DFT results

Compound; Case; Theory; Remark; net number of Ir atoms deposited per unit area per cycle at 100 °C [atoms/nm²]; net number of Ir atoms deposited per unit area per cycle at 200 °C [atoms/nm²]
Ir growth on Ir(111) by thermal ALD, half-cycle A: Ir(acac)(CO)2, half-cycle B: SiH4; doses: 10 Pa for 2 s then 100 Pa for 10 s, with 5 s purges, acac: acetylacetonate; a mean-field microkinetic model on rev-vdW-DF2 (worse than guessing on published processes); "this model missed its lab check; the model has no sink for the precursor's carbon, so any that stays limits growth; no growth of Ir, with solid Si favoured; that may be false, as this functional puts deposition too far uphill"; 0.00; 0.00